Calculated properties

Within DFT-r2SCAN, the Σ5 (210) twin boundary in B20 CoSi is found to have a minimum Co-Co distance of 2.48 Å, a nearest-neighbour Co–Si spacing (minimum) of 2.22 Å and a minimum Si-Si distance of 2.45 Å.